Computed values

r2SCAN meta-GGA gives a pair of substitutional Zr and F atoms on the Cu sublattice of cubic Cu [Fm-3m] (supercell of 108 sites, relaxed pair distance 4.49 Å, unrelaxed 4.37 Å, 1 shared host neighbour) (remark: this method missed its lab check on indium's pairs in Cu and Ag; the interaction reaches far, so further shells and periodic images may matter) a pair binding energy (positive when binding is favorable) of 0.076 eV.
r2SCAN+rVV10 gives the reaction O-SiH3* + MeOH → O-SiH2(OMe)* + H2 (co-reactant's ligand exchange; following O-H* + SiH3(NiPr2) → O-SiH3* + HNiPr2; the grafted Si is bonded to one O of the surface) on α-cristobalite SiO2(101) with 4.9 single silanols per nm² (1.63 nm² cell) a lower bound on the imaginary frequency of the transition state of 947 cm^-1.
PBEsol (partly with r2SCAN force constants) + T-matrix and Boltzmann transport predicts that a substitutional sulfur impurity at the carbon site in 3C-SiC (defect charge +1, spin moment 1 μ_B, phonon-electron scattering not included) (remark: the same calculation in r2SCAN missed its lab check on dopants that give free carriers; the defect's scattering is probably a little low; leaves out scattering by the defect's spin or reorientation; may not be converged in the phonon mesh) has a κ_L at 300 K with 1 × 10¹⁷ defects/cm³ of 482 W m⁻¹ K⁻¹, a lattice thermal conductivity (LTC) with 1 × 10^18 defects/cm^3 at T = 300 K of 475 W m⁻¹ K⁻¹, a phonon thermal conductivity at 300 K and a defect density of 1 × 10¹⁹ cm⁻³ of 426 W m⁻¹ K⁻¹, a lattice thermal conductivity κ_L (300 K, 1e20 defects/cm³) of 282 W m⁻¹ K⁻¹ and a κ_L at 300 K with 1 × 10²¹ defects/cm³ of 142 W m⁻¹ K⁻¹.
ωB97M-V//ωB97X-D3(BJ) predicts that the gas-phase ion-pair formation e⁻ + IrCp(NCMe) → IrCp⁻ + MeCN⁺ + e⁻ (NCMe: acetonitrile) (remark: not checked against measurements) has a thermodynamic threshold energy at 0 K of 13.69 eV.
r2SCAN+rVV10 gives the band of the antisymmetric deformation of CH3 bonded to two Zn (2 modes per cell) at the reacting site after the step AlMe2* → AlMe* + Me* (earlier: AlMe3 monomer dissociates at its bond to Me) on adsorbate-free amorphous InGaZnO4 (A_cell = 1.2 nm²) (remark: such values missed their lab check in r2SCAN+rVV10; one small patch, and a learned potential made the glass; the product may have lower forms) a harmonic vibrational frequency (intensity-weighted average) of 1443 cm^-1 and a harmonic band position after H → D exchange of 1042 cm^-1.
HSE06 ΔSCF on r2SCAN+rVV10 geometries predicts that a Cl atom (in Cl2Si; bonded to Si; accepting an H bond from O; Cl-Si 2.23 Å) of the adsorbed product of the step O-H* + O-SiCl3* → (O)2SiCl2* + HCl (earlier: SiCl4 binds at O-H and loses Cl as HCl) on hydroxylated α-Al2O3(0001), with 15.3 bridging OH per nm² (coverage 0.73 per nm²) (remark: not checked against measurements; the product may have lower forms) has a ΔBE(Cl 2p3/2) vs. Cl bonded to Si in SiCl4(g) of -4.13 eV.
rev-vdW-DF2 on r2SCAN+rVV10 geometries predicts that one carbon atom on free-standing monolayer hexagonal BN with a Stone–Wales defect (the relaxed defect's two sides differ, and one is called the upper, at its deepest site) (remark: bonds of the sheet break open; new bonds form within the sheet; the atom heals the defect; a lower state that displaces an atom of the sheet isn't counted) has a net spin magnetic moment μ_s of 2 μ_B.
LC-ωPBE-D3(BJ)/SMD//B3LYP-D4 with no outer waters predicts that the aqueous conversion of [Ca(C3H3O4)(H2O)6]⁺ (dodecahedral, singlet, ligand bound by 2 carboxyl O, protonated at carboxyl O) to [Ca(C3H3O4)(H2O)5]⁺ (pentagonal bipyramidal, singlet, ligand bound by 2 carboxyl O, protonated at carboxyl O) (balanced by liquid water; ligand, in any protonation state: malonate) (remark: not checked against measurements) has a standard ΔG at 25 °C of 6.6 kJ/mol.
r2SCAN+rVV10 gives a free-standing (-111) film of 6 cation layers cut from monoclinic (P21/c) ZrO2 (bare, doped with 1 Ta for Zr and 1 N for O per 44 Å² cell, dopants in the middle layers) (remark: not checked against measurements) a minimum Ta–N distance of 1.99 Å and an average change in the vectors between bonded atoms far from any dopant of 0.01 Å.
r2SCAN on HSE06 geometries gives a hafnium-site vacancy next to a silicon antisite on the hafnium site in zircon-type HfSiO4 (charge -1, spin 1/2, about C1 symmetry, nucleus: Hf with 8 O at 2.10 to 2.26 Å, 4.55 Å from the atom with the most spin) (remark: the isotropic part lacks core polarization) an isotropic hyperfine coupling constant of ¹⁷⁷Hf of -1.28 MHz and a ¹⁷⁷Hf anisotropic hyperfine parameter b (A∥ = a + 2b) of -0.05 MHz.
r2SCAN+rVV10 gives a single Cu adatom on monolayer h-BN under 1.5% of biaxial tension (remark: this method missed its lab check on metal adatoms) an E_ads (vs. isolated atom, negative = bound) of -0.605 eV.
r2SCAN+rVV10 predicts that a ferroelectric o-phase (Pca21) Hf0.5Zr0.5O2 (001) layer between two grounded W (110) contacts (8 cation planes thick, ordered alloy, bcc W strained to fit the film, single domain, polarization counted from cubic fluorite, with Ga in place of all the outermost cations and 1/2 O removed for each outermost cation at its top interface, polarized toward the top interface, planes counted from the interface that the polarization points away from) (remark: not checked against measurements; an interface reacted) has an average cation charge from Bader analysis in cation layer 7 of 2.67 e and an average cation charge from Bader analysis in cation layer 8 of 1.07 e.
HSE06 ΔSCF on r2SCAN+rVV10 geometries gives a C atom (bonded to O and 2 C) of intact adsorbed acetylacetone (enol) on (0001)-oriented hexagonal La2O3 with a hydroxylated surface carrying 10.0 OH sites per nm² (adsorbate coverage of 0.83 per nm²) (remark: not checked against measurements; one of several forms of this termination; the surface is metastable, as it has a lower form; at best metastable, as a reacted form is lower; a bond of the surface opens; a little less sure, as it converged slowly) a ΔBE(C 1s) vs. C bound to O and 2 C in Hacac(g), with bonds of 1.31, 1.38 and 1.49 Å to heavy atoms of -2.90 eV.
optB88-vdW//rev-vdW-DF2 gives the reaction SiHCl3* → SiHCl2* + Cl* on Si-terminated tetragonal MoSi2(112) precovered with 5.6 I per nm² (1.24 nm² cell) (remark: the same calculation in rev-vdW-DF2 missed its lab check on clean surfaces' barriers; the surface itself rearranges; the layer rearranges into a higher form than its reference, and a lower one may exist; the barrier may be too high, as the path starts above the reactants' lowest state; the search may have missed a lower arrangement of the layer) a reverse reaction barrier with respect to separately adsorbed products of 1.16 eV.
r2SCAN meta-GGA predicts that an O atom (bonded to 3 Ga; 3.03 Å from the defect) at an O vacancy holding one H (charge +1; as H on metal; the missing O was bonded to 2 Ga and 2 Zn; nearest metals Ga at 2.2 Å, Zn at 2.4 Å, Ga at 2.4 Å, Zn at 2.6 Å and Ga at 3.5 Å) in amorphous gallium zinc oxide with an atomic Ga:Zn ratio of 2:1 (remark: such values missed their lab check; a learned potential made the glass) has a NQCC C_Q for ¹⁷O of 6.33 MHz and an asymmetry η_Q of the quadrupole coupling tensor of 0.14.
r2SCAN meta-GGA gives a substitutional phosphorus impurity at the selenium site next to a substitutional molybdenum impurity at the tungsten site in 2H-WSe2 [P63/mmc] (2H polytype, at the measured lattice, charge -1, atom: Se with 1 Mo at 2.52 Å and 2 W at 2.52 Å, 2.5 Å from the defect) a Se Bader charge q (ground state) of -0.54 e and a Se Bader charge variation ΔQ with respect to the perfect lattice of 0.00 e.
PBEsol + Landauer transport predicts that the Si-terminated fluorite CoSi2(111) / 8.2 Cl atoms per nm² / Si-terminated fluorite CoSi2(111) junction (listed from the bottom up, close-packed rows parallel, the two leads aligned) (remark: the same calculation in r2SCAN missed its lab check on sharp joins of pure metals; an idealized interface; a lead's crystal is distorted beside the interface; a lower structure may exist) has an area-specific resistance of 77.4 fΩ m² and a G/A (Landauer) of 0.01272 ×10¹⁵ S/m².
rev-vdW-DF2//r2SCAN+rVV10 predicts that the etch step (*Ge)2SiF2 + F2(g) → (*Ge)SiF3 + *GeF (F2 breaking the Si-Ge back bond; once the site has reacted with 1 F2) on (100)-(2×1) Si0.5Ge0.5 with one F on each dimer atom (one Si at the site coordinated before the step to F at 1.58 and 1.59 Å and Ge at 2.37 and 2.37 Å, 1.22 nm² simulation cell) (remark: not checked against measurements; one random arrangement of the alloy) has a pre-reaction adsorption energy, negative for a bound state of -0.14 eV.
RPBE on rescaled r2SCAN geometries predicts that interstitial S in PtAl2 [Fm-3m] (most stable site, S takes a site of Pt and pushes that atom out, S next to 8 Al, host Pt displaced off the lattice sites, S taken from S2 gas) (remark: not checked against measurements; the lowest interstitial has a host atom off its site, which may take a high barrier to reach; in the undisturbed crystal it would dissolve less, bind to vacancies much more strongly and perhaps move faster) has a heat of solution without zero-point correction of -0.35 eV and a ZPE-corrected solution energy (ZPE from r2SCAN) of -0.34 eV.
RPBE//r2SCAN+rVV10 gives the etch reaction NiF2(s) + 2 NH3(g) → NiF2(NH3)2(g) of solid NiF2 [P42/mnm] (remark: only r2SCAN+rVV10 has a lab check's verdict; a structure isn't fully relaxed; another spin state is close in energy) an overall ΔE per removed atom of -0.31 eV.
r2SCAN meta-GGA gives argon diffusing interstitially in cubic Al [Fm-3m] (Ar substituting for Al and displacing it when at rest, top saddle along the 3D diffusion path, Ar bonded to 7 Al, host Al shifted off ideal lattice positions) a nearest Ar–Al separation of 2.39 Å and a distance from Ar to the nearest ideal Al lattice site (vacant) of 0.97 Å.
r2SCAN+rVV10 on rev-vdW-DF2 geometries gives an ordered monolayer of the alkyne C20H38 (R-C≡CH → RCC* + ½ H2, R = octadecyl) on uncoated RuAl(110) substrate (remark: not checked against measurements; r2SCAN+rVV10's magnetism here may be an artefact; a small difference, which magnifies errors) a differential reaction energy per molecule from 3.19 to 3.99 molecules/nm² (negative = favorable) of -4.4 eV and a differential reaction energy per molecule from 3.99 to 5.32 molecules/nm² (negative = favorable) of -3.1 eV.
DFT (PBEsol) gives N diffusion along the Σ7 (321)[-111] symmetric tilt grain boundary in bcc Mo (remark: the same calculation in r2SCAN missed its lab check) an energy difference between substitutional N and the most stable state of N there of 1.28 eV and an energy difference between interstitial N and the most stable state of N there of 0.00 eV.
rev-vdW-DF2 gives solid Cr(C6H9)(C5H5)(CO)2 (C6H9 has SMILES C1=CCCC[CH-]1) (molecular crystal, space group P21/c, Z = 4 in the primitive cell) a mean distance between bonded chromium and carbon atoms of 2.125 Å, a shortest intermolecular d(C···H) of 2.58 Å, a shortest intermolecular d(O···H) of 2.42 Å, a shortest nonbonded H...H distance between molecules of 2.29 Å and a shortest intermolecular d(Cr···C) of 4.36 Å.